First-principles data

compound	space group	method	incompressibility [GPa]
Ti2CuAl5	P4/mmm	EAM (force field)	63
magnesium selenate (MgSeO₄)	I4̄	PET-OMAD-S (machine-learned potential)	13
BAl₄N₂As₃	I4̄m2	PET-OMAD-S (machine-learned potential)	114
BTeF	Amm2	PET-MAD-S 1.6+D3(BJ) (machine-learned potential)	16
Hf2PtNi	Amm2	SevenNet-0 (machine-learned potential)	167
B₅N₂P₂Sb	R3m	PET-OMat-S (machine-learned potential)	157
ordered Sr₀.₇₅Ca₀.₂₅AuP	C2/m	GGA-PBEsol	73
KBC	P-6m2	GGA-PBEsol	126